Compound	Space group	System	Theory	Result
AlAu3O6	C2/m	-1% uniaxial strain along [010]	hybrid DFT (HSE06)	cell length a 9.145 Å; length of lattice vector b 6.039 Å; c 4.423 Å; D_calc 9.706 g cm⁻³; mean nearest-neighbor separation 1.924 Å; minimum distance from Al to its nearest neighbors 1.878 Å
YTaO4	Cmc21, #36	-	BEEF-vdW	me* 1.66 m_0